Within DFT (PBEsol), a neutral F interstitial in CsSc2F7 (Cmmm) (30-atom cell) is found to have a net spin moment of the cell of 1 μB and a largest spin moment on one atom of 0.474 μB.